Computed values

formula, space group, case, theory, remark, result
α-Al2O3, -, "P(Al), net spin 1 μB at charge +1 and 0 μB at charge 0", HSE06, one charge is never the lowest (negative U); such values missed their lab check, FWHM at 0 K of the luminescence from electron capture by a centre of charge +1 0.89 eV; emission bandwidth at 0 K for hole capture by a center of charge 0 0.80 eV
gas-phase ion-pair formation e⁻ + Li(MeCp) → Li⁺ + MeCp⁻ + e⁻, -, -, ωB97M-V//ωB97X-D3(BJ), not checked against measurements, thermodynamic energy threshold E_thr at 0 K 7.29 eV
SiMe4 adsorbed on bare Cu2O(111), -, "coverage 0.81 per nm², intact", ωB97M-V//r2SCAN+rVV10, not checked against measurements, E_ad (negative values indicate attraction to the surface) -0.89 eV
rutile SnO2, P42/mnm, Li on Sn's site, r2SCAN with HSE06 band edges, such peaks were too low in GaN, emission peak energy for radiative hole capture in charge state -2 1.21 eV
elementary step CCHCCHCHO* + O* → CCHCCHCO* + OH* on Ru(0001), -, -, harmonic transition-state theory on optB88-vdW//rev-vdW-DF2, the same calculation in rev-vdW-DF2 missed its lab check on barriers, "log₁₀(k_1/s⁻¹), forward step, per site with θ = 1 for each adsorbed reactant, T = 200 °C -3.4; log₁₀(k_1/s⁻¹), forward step, per site with θ = 1 for each adsorbed reactant, T = 300 °C -0.5; log₁₀(k_1/s⁻¹), forward step, per site with θ = 1 for each adsorbed reactant, T = 400 °C 1.5; log10 of the reverse rate constant in s⁻¹ at 300 °C, per site at unit coverages 2.6"
isolated I⁰–Tl⁰ atom pair, -, "lowest electronic state found, relative to the separate atoms", scalar-relativistic PBE0, "not checked against measurements; lacks spin-orbit coupling, which matters here", E_int at R = 2 Å 3.505 eV; E_int at R = 2.2 Å -0.588 eV; E_int at R = 2.4 Å -2.523 eV
uncharged aqueous species [Ta(C2O4)(OH)3(H2O)], -, "distorted octahedral, singlet, ligand bound by 2 carboxyl O; ligand, in any protonation state: oxalate", ωB97M-V/SMD//B3LYP-D4 with no outer waters, -, q_IAO(Ta) 2.02 e; intrinsic atomic orbital charge on the oxalate ligand -1.25 e; q_IAO(H2O ligand) 0.19 e; mean partial charge per coordinated hydroxide in the intrinsic atomic orbital basis -0.32 e; highest IAO charge on any H atom 0.446 e
polar dissociation of an isolated CoOF2 molecule to CoOF⁺ and F⁻ by electron impact, -, -, PBE0-D3(BJ)//ωB97X-D3(BJ), not checked against measurements; a ground state's spin is unsure, thermodynamic energy threshold E_thr at 0 K 10.68 eV
interstitial O at the coincidence interface of B20 CoSi(001) with Ti(0001), -, "most stable site, one solute atom per 1.15 nm², matched at 6:15 surface cells, rotated by 0°, Ti strained by 3.4% and -0.5%", r2SCAN, "an idealized interface, with no sites tried inside the Ti; the partner has distorted; may not be fully relaxed; the host has moments that may be an artifact; the interface was relaxed in a higher electronic state", nearest Ti neighbor distance of the O solute 1.92 Å; V_Vor(O solute) 10.9 Å^3
amorphous Ga2O3, -, "Ga atom (bonded to 4 O and 1 H; to 5 O without the defect; 1.78 Å from the defect) at an O vacancy holding two H (charge +2; as one H on metal and a hydroxyl; the missing O was bonded to 3 Ga; nearest metals Ga at 1.8 Å, Ga at 1.8 Å, Ga at 2.6 Å, Ga at 3.1 Å and Ga at 3.5 Å)", r2SCAN, "not checked against measurements; a learned potential made the glass; without the cell's charged background, about 0.2 eV higher per unit of positive charge; with the core hole its sign may differ", initial-state contribution to the Ga 1s binding energy shift from the average over Ga atoms in the defect-free film 0.75 eV; initial-state Ga 1s core-level binding energy shift relative to the same atom in the defect-free structure 0.78 eV
unimolecular decomposition of the free IrCl cation to Cl + Ir⁺, -, -, ωB97M-V//ωB97X-D3(BJ), not checked against measurements; a ground state's spin is unsure, dissociation energy D_0 3.45 eV
complexation equilibrium [Cu(H2O)4]⁺ + C7H5N2⁻ ⇄ [Cu(C7H6N2)(OH)] + 3 H2O in water, -, "ligand, in any protonation state: benzimidazole", r2SCAN-D4/SMD//B3LYP-D4 with no outer waters, the same calculation in ωB97M-V/SMD missed its lab check; the method's mean absolute error on like measurements is 8.8 log units, log stability constant (log₁₀ K) at 25 °C 19.1